Computed values

When an ultrathin sheet of NbSeTe is calculated with r2SCAN+rVV10, the density of states within about 0.2 eV of the Fermi level is 0.995 states/eV per atom.